Calculated properties

compound, space group, method, longest distance from Cu to its first shell of neighbours [Å]
SrCuAgGeS3Se, P1, DFT-PBEsol, 2.461